Computed values

Crystal	Space group	Method	Remark	ΔH_f [eV/atom]
Ce1 Ni1 O3	R-3c, No. 167	r2SCAN meta-GGA	doubtful	-2.57
S7 Sn4 Te1	R3m, No. 160	r2SCAN meta-GGA	-	-0.45